DFT results

HSE06 hybrid DFT gives the (100) surface of Y3ZnN (Cmcm) (3.5 Å film) (remark: doubtful: it includes the strain energy of another functional's geometry) a surface energy of 1.00 J/m². PET-OMat-S (machine-learned potential) predicts that the YRuZn<sub>2</sub>(100) surface (I4/mmm) (thickness t = 6.0 Å) has a surface energy of 1.34 J/m².